DFT results

Task: estimate the LAK on r2SCAN geometries result for C-doped InN (P63mc, 2.78% of In sites substituted, 8.9×10²⁰ cm⁻³) (periodic array of neutral dopants, undoped r2SCAN lattice, site symmetry m, no SOC) (remark: not checked against measurements).
Answer: doping-induced shift of the lowest sublevel of the split valence band edge -0.110 eV, spectral weight w of the lowest-lying state split from the VB edge 25 %, dopant-induced energy shift of the second-lowest-lying state split from the valence-band edge 0.025 eV and spectral weight carried by the second-lowest component of the split valence band maximum 42 %

Q: What does LAK on r2SCAN geometries give for AlP (F-43m) with Cd on 3.12% of the Al sites (7.6×10²⁰ cm⁻³) (periodic array of neutral dopants, at the undoped r2SCAN lattice, no spin-orbit coupling) (remark: not checked against measurements; its carriers are neither clearly free nor bound; the valence band edge is ill-defined)?
A: The doping-induced shift of the lowest sublevel of the split valence band edge is -0.330 eV, the spectral weight w of the lowest-lying state split from the VB edge is 25 %, the dopant-induced energy shift of the second-lowest-lying state split from the valence-band edge is 0.187 eV and the spectral weight carried by the second-lowest component of the split valence band maximum is 72 %.

Q: What does TASK on r2SCAN geometries give for 4H-SiC (P63mc) at a substitutional Tl doping level of 7.6×10²⁰/cm³ (1.56% of Si lattice sites) (neutral dopants periodically arranged on hexagonal sites (4 C neighbors, symmetry 3m), undoped lattice constants from r2SCAN, SOC omitted) (remark: not checked against measurements; another form is close in energy, and other methods may prefer it; its carriers are neither clearly free nor bound; the valence band edge is ill-defined)?
A: The doping-induced energy shift of the lowest VBM sublevel, majority spin is -0.214 eV, the spectral wt. (lowest VB-edge sublevel, maj. spin) is 39 %, the shift due to doping of the second-lowest majority-spin level arising from the splitting of the valence band maximum (VBM) is 0.148 eV and the majority-spin spectral weight of the second-lowest level of the split valence band edge is 58 %.

Task: estimate the DFT-r2SCAN result for Cl-doped GaN (P63mc, 1.39% of N sites substituted, 6.1×10²⁰ cm⁻³) (neutral dopants in a periodic supercell, undoped r2SCAN lattice parameters, without SOC) (remark: not checked against measurements).
Answer: doping-induced shift of the lowest sublevel of the split valence band edge -0.387 eV, spectral weight w of the lowest-lying state split from the VB edge 11 %, dopant-induced energy shift of the second-lowest-lying state split from the valence-band edge -0.006 eV and spectral weight carried by the second-lowest component of the split valence band maximum 86 %